First-principles data

Crystal  System  Functional  Remark  Vertical ionization potential [eV]  Vertical electron affinity [eV]  EA_ad [eV]  Anion VDE [eV]
gaseous Rh(acac)2  name: bis(acetylacetonato)rhodium  ωB97M-V//ωB97X-D3(BJ)  not checked against measurements  7.80  1.34  1.44  1.46